Computed values

| Formula | System | Method | Remark | Result |
|---|---|---|---|---|
| the gas-phase oxidative addition Pt(CH3)2(CO) + CH3OH → PtH(CH3O)(CH3)2(CO) | - | ωB97X-D3(BJ) | a species has a lower, rearranged form; the path may end in a higher isomer of the product | d(O–H) of the broken bond in the product 3.37 Å; O–H Mayer bond order in the product (broken bond) 0.06; r(Pt–O) for the bond formed in the product 1.99 Å; Mayer bond index for the Pt-O bond formed in the product 0.69; r(Pt–H) for the bond formed in the product 1.53 Å; Mayer bond index for the Pt-H bond formed in the product 0.84 |
| bimolecular gas-phase abstraction step OH + B(CH3)3 → H2O + B(CH2)(CH3)2 | - | ωB97X-D3(BJ) | - | newly formed O–H bond distance in product 2 0.96 Å; O-H Mayer BO (bond formed, product 2) 1.00; charge on the oxygen centre in the second product by Hirshfeld partitioning -0.33 e |
| transition state of the gas-phase oxidative addition NbHCp2 + CH3OH → NbH2(CH3O)Cp2 | singlet path | ωB97X-D3(BJ) | - | r_O–H (breaking bond) 1.34 Å; MBO(O–H) for the breaking bond 0.30; d(Nb–O) of the forming bond 2.23 Å; Mayer bond index for the forming Nb-O bond 0.42; d(Nb–H) of the forming bond 1.77 Å; Mayer bond index for the forming Nb-H bond 0.55 |
| transition state of the gas-phase oxidative addition Rh(EtCp) + H2O → RhH(EtCp)(OH) | triplet path | ωB97X-D3(BJ) | - | r_O–H (breaking bond) 1.48 Å; MBO(O–H) for the breaking bond 0.33; d(Rh–O) of the forming bond 2.04 Å; Mayer bond index for the forming Rh-O bond 0.59; d(Rh–H) of the forming bond 1.58 Å; Mayer bond index for the forming Rh-H bond 0.63 |